First-principles data

fluorinated bixbyite In2O3(111), with 3.4 F per nm², reaction In* + 3 F* + 2 H(Me2amd)(g) → In vacancy + InF(Me2amd)2(g) + 2 HF(g) (Me2amd = N,N'-dimethylacetamidinate) at a top In atom (originally bonded to 3 O and 3 F), 1.78 nm² cell / ωB97M-V//r2SCAN+rVV10 (remark: r2SCAN+rVV10 missed its lab check on which materials etch) / ΔE_rxn per atom removed (overall reaction) 5.85 eV
fluorinated monoclinic ZrO2(-111) surface at a F coverage of 18.0 nm⁻², reaction Zr* + 4 F* + 2 SiCl4(g) → Zr vacancy + ZrF2Cl2(g) + 2 SiFCl3(g) at a top Zr atom (originally bonded to already come out onto the surface, 6.4 Å from its site, and has 6 F), in a rebuilt form of the surface, 1.33 nm² cell / rev-vdW-DF2//r2SCAN+rVV10 (remark: r2SCAN+rVV10 missed its lab check on which materials etch; the surface has many rebuilt forms, and lower ones may exist; the surface is metastable, as it has a lower form) / ΔE_rxn per atom removed (overall reaction) 1.51 eV
fluorinated (10-10)-oriented wurtzite ZnO, fluorine areal density 11.9×10¹⁴ cm⁻², reaction Zn* + 2 F* + Si(CH3)3(OCH3)(g) → Zn vacancy + ZnF(OCH3)(g) + SiF(CH3)3(g) at a top Zn atom (originally bonded to 4 F and 1 O), 1.34 nm² cell / rev-vdW-DF2//r2SCAN+rVV10 (remark: r2SCAN+rVV10 missed its lab check on which materials etch; the surface is metastable, as it has a lower form) / ΔE_rxn per atom removed (overall reaction) 2.04 eV
fluorinated (110)-oriented rutile SnO2 with a surface fluorine concentration of 9.3 atoms nm⁻², reaction Sn* + 4 F* + 2 Al(CH3)3(g) → Sn vacancy + SnF2(CH3)2(g) + 2 AlF(CH3)2(g) at a top Sn atom (originally bonded to 5 O and 1 F), 1.29 nm² cell / HSE06-D3(BJ)//r2SCAN+rVV10 (remark: r2SCAN+rVV10 missed its lab check on which materials etch; sensitive to the slab's thickness) / ΔE_rxn per atom removed (overall reaction) 2.43 eV
(10-14) NiCl2, reaction Ni* + 2 Cl* + Hhfac(g) → Ni vacancy + NiCl(hfac)(g) + HCl(g) at a top Ni atom (originally bonded to 5 Cl), 1.44 nm² cell / r2SCAN+rVV10 (remark: this method missed its lab check on which materials etch) / ΔE_rxn per atom removed (overall reaction) 3.13 eV
(111) CaF2, reaction Ca* + 2 F* + 2 SiCl4(g) → Ca vacancy + CaCl2(g) + 2 SiFCl3(g) at a top Ca atom (originally bonded to 7 F), 1.52 nm² cell / RPBE//r2SCAN+rVV10 (remark: r2SCAN+rVV10 missed its lab check on which materials etch) / ΔE_rxn per atom removed (overall reaction) 3.49 eV
AlF3 (amorphous), reaction Al* + 3 F* + 2 SiBr4(g) → Al vacancy + AlFBr2(g) + 2 SiFBr3(g) at a top Al atom (originally bonded to 5 F), 1.39 nm² cell / HSE06-D3(BJ)//r2SCAN+rVV10 (remark: r2SCAN+rVV10 missed its lab check on which materials etch; one site of one small amorphous model) / ΔE_rxn per atom removed (overall reaction) 3.39 eV
HfF4(100) with one added HfF4 unit, reaction Hf* + 4 F* + 3 CH4(g) → HfF(CH3)3(g) + 3 HF(g) at the added Hf atom (originally bonded to 6 F), 1.52 nm² cell / rev-vdW-DF2//r2SCAN+rVV10 (remark: r2SCAN+rVV10 missed its lab check on which materials etch) / ΔE_rxn per atom removed (overall reaction) 8.44 eV
bulk solid HfF4 in C2/c, etch reaction HfF4(s) + HCl(g) → HfF3Cl(g) + HF(g) / rev-vdW-DF2//r2SCAN+rVV10 (remark: only r2SCAN+rVV10 has a lab check's verdict) / ΔE_rxn per atom removed (overall reaction) 2.18 eV
LiF(100), reaction Li* + F* + SiH4(g) → Li vacancy + LiH(g) + SiH3F(g) at a top Li atom (originally bonded to 5 F), 1.18 nm² cell / ωB97M-V//r2SCAN+rVV10 (remark: r2SCAN+rVV10 missed its lab check on which materials etch) / ΔE_rxn per atom removed (overall reaction) 4.99 eV
Cl-covered monoclinic HfO2(-111), 9.2 Cl atoms/nm², reaction Hf* + 4 Cl* + 2 HNMe2(g) → Hf vacancy + HfCl2(NMe2)2(g) + 2 HCl(g) at a top Hf atom (originally bonded to 4 O and 3 Cl), 1.31 nm² cell / HSE06-D3(BJ)//r2SCAN+rVV10 (remark: r2SCAN+rVV10 missed its lab check on which materials etch; includes the strain of a crowded layer; may include a rearrangement of the surface) / ΔE_rxn per atom removed (overall reaction) 3.52 eV
(10-14) MgCl2, reaction Mg* + 2 Cl* + 2 N2H4(g) → Mg vacancy + MgCl2(N2H4)2(g) at a top Mg atom (originally bonded to 5 Cl), 1.56 nm² cell / RPBE//r2SCAN+rVV10 (remark: not checked against measurements) / ΔE_rxn per atom removed (overall reaction) 0.02 eV
bulk solid LaCl3 in P63/m, etch reaction LaCl3(s) + pyridine(g) → LaCl3(py)(g) (py = pyridine) / rev-vdW-DF2//r2SCAN+rVV10 (remark: only r2SCAN+rVV10 has a lab check's verdict) / ΔE_rxn per atom removed (overall reaction) 1.86 eV
bulk MgF2 in P42/mnm, etch reaction MgF2(s) + DME(g) → MgF2(DME)(g) (DME = 1,2-dimethoxyethane) / ωB97M-V//r2SCAN+rVV10 (remark: only r2SCAN+rVV10 has a lab check's verdict) / ΔE_rxn per atom removed (overall reaction) 2.42 eV
bulk solid LaF3 in P-3c1, etch reaction LaF3(s) + N2H4(g) → LaF3(N2H4)(g) / RPBE//r2SCAN+rVV10 (remark: only r2SCAN+rVV10 has a lab check's verdict) / ΔE_rxn per atom removed (overall reaction) 1.64 eV
β-ZrF4(100), reaction Zr* + 4 F* + SiI4(g) → Zr vacancy + ZrF3I(g) + SiFI3(g) at a top Zr atom (originally bonded to 6 F), 1.54 nm² cell / HSE06-D3(BJ)//r2SCAN+rVV10 (remark: r2SCAN+rVV10 missed its lab check on which materials etch) / ΔE_rxn per atom removed (overall reaction) 2.96 eV